Formula  Space group  Method  Magnetisation [T]
Na4Ce3NpS8  R-3m  r2SCAN  0.21